Calculations on tetragonal Fe3RuTi4 (I4/mmm, no. 139) with r²SCAN yield a cell volume per atom of 13.2 Å³ per atom. Calculations on UBi2 (Pnma) with MACE-MPA-0 (machine-learned potential) yield a bulk elastic modulus of 57 GPa. With BEEF-vdW, we obtain for Sr3Ga2Cu2O5Se2 (I4/mmm) (+1% uniaxial strain along [100]) a cell volume per atom of 15.8 Å³ per atom. With DFT-LDA, we obtain for Mg3Cu4Ga (I4/mmm) a DOS within ~0.2 eV of E_F of 0.206 states/eV per atom. With TM, we obtain for cubic MnRh (Pm-3m, no. 221) a net spin moment of 2.04 μB/atom. Calculations on trigonal SnCsPBr6 (P312, no. 149) with HSE yield a calculated VBM–CBM gap of 3.00 eV. In the lab, GaMn3 (D0_22, I4/mmm) shows a saturation moment per atom of 0.1 μB. Calculations on cubic GaMn3 (Pm-3m, no. 221) with r²SCAN yield a net spin moment of 2.57 μB/atom. Calculations on Ni5GeS2 (I4/mmm) with MACE-MPA-0 (machine-learned potential) (remark: doubtful: it includes the strain energy of another functional's geometry) yield a formation energy of -0.35 eV per atom. With TASK, we obtain for rhombohedral GaCuSi2O6 (R3, no. 146) (biaxially strained by -2% in the (0001) plane) a calculated VBM–CBM gap of 1.50 eV. Calculations on MgGa2HfN4 (P2/m) with PET-MAD-S 1.6 (machine-learned potential) yield a cell volume per atom of 10.2 Å³ per atom. Calculations on Sc5AuAg4 (P4/mmm) with GGA-PBEsol yield a lowest optical phonon frequency at Γ (imaginary shown as negative) of 46.22 cm⁻¹. Calculations on trigonal Hg5MgS3Te3 (P3m1, no. 156) with r²SCAN yield a density of 6.867 g/cc, a mean distance to the closest neighbouring atom of 2.614 Å, a cell parameter a of 4.410 Å, a lattice parameter c of 21.63 Å and an average distance from the Hg site to its 4 nearest neighbors of 2.713 Å.